Calculations on RbGaCuAs2 [P-4m2] with PET-OMAD-S (machine-learned potential) yield an atomic volume of 25.8 Å3/atom.